Bi₈Te₃ (R-3m, rhombohedral) | r2SCAN+rVV10 | bulk modulus B_0 35 GPa
zircon-type scandium orthovanadate (I4₁/amd, tetragonal) | Boltzmann equation in r2SCAN | off-diagonal share of the lattice thermal conductivity at 300 K from r2SCAN Boltzmann transport 19.40 % | lattice thermal conductivity anisotropy ratio κ_max/κ_min at 300 K (BTE, r2SCAN) 1.04 | minimum principal component of κ_ph(300 K) from the BTE at the r²SCAN level 3.79 W/m·K | average frequency-normalised phonon linewidth at 300 K (Boltzmann transport, r2SCAN) 3.95 % | Tr(κ_L)/3 (r2SCAN, T = 300 K) 3.9 W/m·K
Sc₁₁Ni₄Al₉ (Cmmm, orthorhombic) | r2SCAN | photon-energy span of the hyperbolic band 0.00 eV | chroma √(a*² + b*²) 2 | perceptual lightness L* 78 | a* 1 | b* component in CIE L*a*b* color space 1 | lowest plasma energy E_p over electric-field directions 1.51 eV
Sr2Sc2O5 (Cmce) | r2SCAN with the gap of HSE06, with independent particles | maximum principal long-wavelength index of refraction 2.03 | oscillator energy in the single-oscillator model of refractive index dispersion 9.4 eV